Computed values

Q: What does r2SCAN+U shifted to the HSE06 gap give for orthorhombic CrCaCsF₆ [Imma]?
A: The refractive index at 589 nm (along a) is 1.46, the refractive index at 589 nm (along b) is 1.48 and the refractive index at 589 nm (along c) is 1.47.